gaseous GeCpMe3, name: (cyclopentadienyl)trimethylgermane by ωB97M-V//ωB97X-D3(BJ) (remark: not checked against measurements; the ion is at best metastable) → adiabatic electron affinity (AEA) with the anion as a loose complex of fragments -0.53 eV
Si2N2O (Cmc21), vacancy of N, charge -1, atom: N with 3 Si at 1.70 to 1.93 Å, 2.8 Å from the defect by r2SCAN ΔSCF (remark: such values missed their lab check) → N 1s core-level binding energy shift from the defect-free crystal -1.57 eV, initial-state term of ΔEB(N 1s) (defective minus perfect crystal) -1.22 eV, screening contribution to the N 1s binding-energy shift with respect to the pristine crystal -0.35 eV
the gas-phase reaction GeF4(OH2) → GeF4 + H2O by a collision-limit estimate on r2SCAN-D4//PBE0-D3(BJ) (remark: not checked against measurements) → log10 of an upper bound on the high-pressure rate constant in s⁻¹ at 200 °C 12.3, log10 of an upper bound on the high-pressure rate constant in s⁻¹ at 300 °C 12.9
Zr single atom on defective free-standing 1H-WS2 monolayer with one missing W atom by r2SCAN+rVV10 (remark: this method missed its lab check) → binding energy at the most stable site, relative to the free atom (positive = bound) 13.46 eV, relative energy of the deepest site (zero: Zr atom in its bulk) -7.51 eV, lowest-energy-site energy with respect to an adatom on the pristine monolayer -11.24 eV
interstitial H at the interfaces of SiO2 with both polar surfaces of 4H-SiC, 7.0 Å into the 4H-SiC from interface 2, the C face, (000-1), of 4H-SiC against SiO2, bonded to 1 C + 1 Si at charge +1, bonded to 4 Si at charge -1, Fermi level at the VBM of 4H-SiC, against H2 molecules by hybrid DFT (HSE06) (remark: one site in one model; not checked against measurements) → formation energy for a defect charge of +1 0.59 eV, formation energy for a defect charge of 0 3.08 eV, formation energy for a defect charge of -1 4.18 eV
Cu(NH3)(H2O)2⁺ (aq), T-shaped, singlet by B3LYP-D4/C-PCM with 12 explicit outer waters → average Cu–N distance for coordinated ammonia 1.926 angstrom, mean Cu–O(aqua) distance 2.234 angstrom, number of solute–outer water hydrogen bonds with the solute as donor 6, number of hydrogen bonds donated to the solute by outer-shell water molecules 3
O3 on hydroxylated monoclinic HfO2(001) with 7.6 bridging OH per nm², coverage 0.95 per nm², intact by rev-vdW-DF2//r2SCAN+rVV10 (remark: not checked against measurements) → adsorption energy, negative when adsorption is favourable -0.59 eV
orthorhombic Ru2Si (Pnma), Cl_i by DFT (r2SCAN) (remark: a host atom left its site as it relaxed) → relaxation volume in a 192-site supercell 20.7 Å^3, d_min(defect–Si) 2.08 angstrom, Bader net charge of the chlorine atom forming the defect -0.82 e